Cl located at the Σ5 (001) twist grain boundary of fcc Cu, solute coverage of one atom per 0.64 nm² | r2SCAN meta-GGA (remark: this method missed its lab check) | segregation energy at the most stable site, relative to a substitutional site in bulk Cu (negative = favorable segregation) -0.90 eV